{"compound": "Mo₄Nb₂Ti", "space_group": "Cm, no. 8", "system": "hafnium on the niobium site (14-fold site), 1-in-8 replacement", "method": "GGA-PBEsol", "length of lattice vector a [Å]": 4.523, "b-axis length [Å]": 3.169, "length of lattice vector c [Å]": 15.87, "mean dopant-site bond length (CN = 14) [Å]": 2.992, "atomic volume change ΔΩ/Ω0 [%]": 0.688}
{"compound": "zinc-blende ZnO", "system": "gallium on the zinc site, 1-in-16 replacement", "method": "GGA-PBE", "length of lattice vector a [Å]": 4.626, "mean dopant-site bond length (CN = 4) [Å]": 1.904, "atomic volume change ΔΩ/Ω0 [%]": 0.620}
{"compound": "SnGe₃Si₂N₈", "space_group": "Pm, no. 6", "method": "GGA-PBE", "calculated largest gap near EF [eV]": 1.967, "calculated energy of the lowest unoccupied state relative to the highest occupied state [eV]": 1.967}
{"compound": "Ga5PAs4", "space_group": "R3m", "system": "(11-20) surface, 4.0 Å film", "method": "GGA-PBEsol", "E_surf [J/m2]": 0.6}
{"compound": "Cd₄SeS₂Te", "space_group": "Pmm2, no. 25", "method": "PET-OMat-S (machine-learned potential)", "shear sound speed (polycrystalline) [km s⁻¹]": 1.744, "Debye temperature from elastic constants [K]": 189.0}
{"compound": "SnO2", "system": "P substituting for O in a sheet, 12.5% P", "method": "PBEsol+D3(BJ)", "remark": "doubtful: the cells may be in different spin or electronic states, so their differences needn't come from the stated change", "work function [eV]": 6.6}
{"compound": "Al₅PAs₄", "space_group": "R3m, no. 160", "method": "PBE+D3", "hole effective mass mh* harmonically averaged over directions [m_0]": 0.262}
{"compound": "InSb₃Se₃S₃", "system": "2D form", "method": "GGA-PBEsol", "length of lattice vector a [Å]": 3.905, "b-axis length [Å]": 6.830, "mean nearest-neighbour (NN) spacing [Å]": 2.690, "thickness t measured between outermost atomic centres [Å]": 6.514, "mean separation ⟨d⟩ between sulfur and its 3 closest neighbors [Å]": 2.714}
{"compound": "zinc-blende SiGe", "space_group": "F4̄3m, no. 216", "system": "neutral silicon-on-germanium antisite, 32-atom simulation cell, Ge-rich chemical potentials", "method": "r²SCAN", "remark": "doubtful: it includes the strain energy of another functional's geometry", "E_f [eV]": -0.1}
{"compound": "paraelectric SbSI", "space_group": "Pnma", "system": "Te substituting for I, 1 in 8", "method": "rev-vdW-DF2", "energy of substitution [eV]": 1.7}
{"compound": "cubic diamond (C)", "system": "substitutional boron, 1-in-54 replacement", "method": "GGA-PBEsol", "energy of substitution [eV]": 1.3}
{"compound": "rock-salt SrTe", "space_group": "Fm-3m", "system": "Hg substituting for Sr, 1 in 16", "method": "r²SCAN", "length of lattice vector a [Å]": 6.680, "mean dopant-site bond length (CN = 6) [Å]": 3.237, "atomic volume change ΔΩ/Ω0 [%]": -1.131}
{"compound": "Mg₂AsI", "space_group": "P3m1, no. 156", "system": "neutral iodine vacancy, 36-atom host supercell", "method": "mBJ", "total spin moment per cell [μ_B]": 1, "highest spin moment of any atom [μ_B]": 0.070}
{"compound": "beta-brass (CuZn)", "space_group": "Pm-3m", "method": "GGA-PBE", "D(E) averaged from about 0.2 eV below to about 0.2 eV above EF [states/eV per atom]": 0.252, "Fermi velocity averaged over the Fermi surface [10⁵ m/s]": 13.40}
{"compound": "zinc-blende SnC (1 1 0)", "system": "H-terminated 8.9 Å slab", "method": "HSE06@PBE", "electron affinity [eV]": 2.4}
{"compound": "PbSiGe₂", "space_group": "P3m1, no. 156", "system": "neutral lead vacancy (next to 3 Ge and 1 Si), relative to the pure elements, supercell of 32 atoms", "method": "GGA-PBEsol", "remark": "doubtful", "E_f [eV]": 0.6}